Computed values

r2SCAN+rVV10 with HSE06 band edges run on HfO2(100) [Pca21]/CaMnO3(010) [Pnma] heterointerface finished: valence-band offset (HfO2 minus CaMnO3) = -1.46 eV, conduction-band offset (HfO2 minus CaMnO3) = 2.67 eV